Q: What does harmonic transition-state theory on r2SCAN+rVV10//rev-vdW-DF2 give for transfer of the CH3C(CH2)(CH3)N ligand from adsorbed Mo(CH3C(CH2)(CH3)N) to the Mo(321) surface, giving Mo* and CH3C(CH2)(CH3)N* (remark: the same calculation in rev-vdW-DF2 missed its lab check on barriers; an earlier saddle may be higher)?
A: The log₁₀ of the forward rate constant k_f (s⁻¹) at 200 °C is 5.0, the log₁₀ of the forward rate constant k_f (s⁻¹) at 300 °C is 6.5, the log₁₀ of the forward rate constant k_f (s⁻¹) at 400 °C is 7.6 and the log10 of the reverse reaction rate per site in s⁻¹ at unit coverages and 300 °C is 5.4.

Task: estimate the harmonic transition-state theory on r2SCAN+rVV10//rev-vdW-DF2 result for Mo(OH)* → Mo* + OH* on the Si-terminated (110) surface of Mo5Si3 (remark: the same calculation in rev-vdW-DF2 missed its lab check on barriers; an earlier saddle may be higher).
Answer: log₁₀ of the forward rate constant k_f (s⁻¹) at 200 °C 2.3, log₁₀ of the forward rate constant k_f (s⁻¹) at 300 °C 4.0, log₁₀ of the forward rate constant k_f (s⁻¹) at 400 °C 5.3 and log10 of the reverse reaction rate per site in s⁻¹ at unit coverages and 300 °C 11.3

Q: What does harmonic transition-state theory on rev-vdW-DF2 give for the Langmuir–Hinshelwood reaction of Ta(NH2)Br* with H* yielding Ta(NH2)* and HBr* on N-terminated epsilon-TaN(10-11) (remark: this method missed its lab check on barriers; probably too high; no saddle, and the path may rise further)?
A: The log10 of the forward rate constant in site⁻¹ s⁻¹ at 200 °C and unit coverages is -20.9, the log10 of the forward rate constant in site⁻¹ s⁻¹ at 300 °C and unit coverages is -14.6, the log10 of the forward rate constant in site⁻¹ s⁻¹ at 400 °C and unit coverages is -10.2 and the log10 of the reverse reaction rate per site in s⁻¹ at unit coverages and 300 °C is 9.8.

Task: estimate the harmonic transition-state theory on RPBE//rev-vdW-DF2 result for the elementary step HCN* + * → CN* + H* on tetragonal WSi2(112) with Si termination (remark: the surface itself rearranges).
Answer: log₁₀ of the forward rate constant k_f (s⁻¹) at 200 °C 3.5, log₁₀ of the forward rate constant k_f (s⁻¹) at 300 °C 5.3 and log₁₀ of the forward rate constant k_f (s⁻¹) at 400 °C 6.6